Calculations on YbMg2Sb2 in P-3m1 with r²SCAN yield a lowest optical phonon at the zone centre (negative if imaginary) of 83.73 cm⁻¹.
Calculations on In3AuP4 in I-42m with r²SCAN yield a lowest optical phonon at the zone centre (negative if imaginary) of 57.22 cm⁻¹.
Calculations on Mo4W5 in P-3m1 (+4.5% shear strain between [1-100] and [0001]) with EAM (force field) yield a lowest optical phonon at the zone centre (negative if imaginary) of 112.2 cm⁻¹.
Calculations on RhCuAg4 in Pmmm with PBEsol yield a lowest optical phonon at the zone centre (negative if imaginary) of 57.13 cm⁻¹.
Calculations on RuIr2Ag in P3m1 with MACE-MPA-0 (machine-learned potential) yield a lowest optical phonon at the zone centre (negative if imaginary) of 57.58 cm⁻¹.
With PBEsol, we obtain for CsK2Na2H5 in C2/m a lowest optical phonon at the zone centre (negative if imaginary) of 34.13 cm⁻¹.
Calculations on CdZn2In2O6 in R3m with PBEsol yield a lowest optical phonon at the zone centre (negative if imaginary) of 41.51 cm⁻¹.
Calculations on CaS2 in Immm with SevenNet-l3i5 (machine-learned potential) yield a lowest optical phonon at the zone centre (negative if imaginary) of 126.9 cm⁻¹.
Calculations on Cs2Cu2Cl2IBr in Amm2 (uniaxial [001] strain of +3%) with PET-MAD-S 1.6 (machine-learned potential) yield a lowest optical phonon at the zone centre (negative if imaginary) of 37.37 cm⁻¹.
Calculations on Hg2Zn4S5Se in R3m (+2% equibiaxial strain in (0001)) with PET-OMat-S (machine-learned potential) yield a lowest optical phonon at the zone centre (negative if imaginary) of 22.93 cm⁻¹.
Calculations on CsLaSe2O8 in P-3m1 with PBEsol (remark: doubtful: two programs disagree under PBEsol) yield a lowest optical phonon at the zone centre (negative if imaginary) of -36.83 cm⁻¹.
With r²SCAN, we obtain for Hf2RuN3 in Immm (lattice parameters set to Hf2NbN3 values) a lowest optical phonon at the zone centre (negative if imaginary) of -114.8 cm⁻¹.
With PET-MAD-S 1.6 (machine-learned potential), we obtain for Y2ScPt6Pd3 in C2/m (+1.5% biaxial strain in the (010) plane) a lowest optical phonon at the zone centre (negative if imaginary) of 59.64 cm⁻¹.
Calculations on LaPt3P in P4mm with HSE06 yield a lowest optical phonon at the zone centre (negative if imaginary) of 77.90 cm⁻¹.
Calculations on Cd3Zn3S2Te4 in Cm (+1% equibiaxial strain in (001)) with PBEsol yield a lowest optical phonon at the zone centre (negative if imaginary) of 22.82 cm⁻¹.
Calculations on LaZnPO in R-3m with r²SCAN yield a lowest optical phonon at the zone centre (negative if imaginary) of 73.20 cm⁻¹, a mean electronic relative permittivity of 7.862 and a long-wavelength refractive index (mean over directions) of 2.804.
Calculations on ZnGaAlS2O2 in C2 (+2% biaxial strain in the (001) plane) with PBEsol yield a lowest optical phonon at the zone centre (negative if imaginary) of 102.8 cm⁻¹.
With PBEsol, we obtain for In3AlP2As2 in Amm2 (+0.5% uniaxial strain along [001]) a lowest optical phonon at the zone centre (negative if imaginary) of 43.41 cm⁻¹.
Calculations on CsKRb2Mg4P4 in I4mm (-1% equibiaxial strain in (100)) with PBEsol yield a lowest optical phonon at the zone centre (negative if imaginary) of 63.56 cm⁻¹, a mean electronic relative permittivity of 6.400 and a long-wavelength refractive index (mean over directions) of 2.530.
With PET-MAD-S 1.6 (machine-learned potential), we obtain for Ca2Sn2GeP in P4mm a lowest optical phonon at the zone centre (negative if imaginary) of 40.70 cm⁻¹.
Calculations on TaFePtPd in I-4m2 (+1% biaxial strain in the (001) plane) with r²SCAN yield a lowest optical phonon at the zone centre (negative if imaginary) of 116.8 cm⁻¹.
With PET-MAD-S 1.6 (machine-learned potential), we obtain for KTlI2 in R3m a lowest optical phonon at the zone centre (negative if imaginary) of 40.12 cm⁻¹.
With PET-OMat-S (machine-learned potential), we obtain for TiVMo2O6 in R3 (+3.6% biaxial strain parallel to (0001), zero out-of-plane strain) a lowest optical phonon at the zone centre (negative if imaginary) of 145.1 cm⁻¹.
With r²SCAN, we obtain for LuZrTi2P2 in I4mm a lowest optical phonon at the zone centre (negative if imaginary) of 128.6 cm⁻¹.
Calculations on Pd2Sn3 in P-3m1 with r²SCAN yield a lowest optical phonon at the zone centre (negative if imaginary) of 43.85 cm⁻¹.
Calculations on Y2CoPdC in P4/mmm with PBEsol yield a lowest optical phonon at the zone centre (negative if imaginary) of 39.03 cm⁻¹, a resistivity from phonons at 300 K (in the basal plane) of 20.93 μΩ cm, a resistivity from phonons at 300 K (along c) of 7.644 μΩ cm, an electron-phonon coupling constant λ of 0.285 and an electrons' mean free path at 300 K of 11.50 nm.
Calculations on WRu5 in P-62m with PET-OMAD-S (machine-learned potential) yield a lowest optical phonon at the zone centre (negative if imaginary) of 151.6 cm⁻¹.
Calculations on NbIrCo4 in F-43m with r²SCAN yield a lowest optical phonon at the zone centre (negative if imaginary) of 115.3 cm⁻¹.
Calculations on Sr2ScTaO6 in P4/mmm (lattice parameters set to Ba2ScTaO6 values) with r²SCAN yield a lowest optical phonon at the zone centre (negative if imaginary) of -115.2 cm⁻¹.
Calculations on Y3Sc2InN6 in C2/m (+3.6% uniaxial strain along [010], other dimensions held) with PBEsol yield a lowest optical phonon at the zone centre (negative if imaginary) of -158.6 cm⁻¹.
Calculations on Sc5SbP4 in Immm with PET-OMAD-S (machine-learned potential) yield a lowest optical phonon at the zone centre (negative if imaginary) of 73.08 cm⁻¹.
Calculations on Ba2Bi3 in Immm (+2% equibiaxial strain in (001)) with MACE-MPA-0 (machine-learned potential) yield a lowest optical phonon at the zone centre (negative if imaginary) of 35.72 cm⁻¹.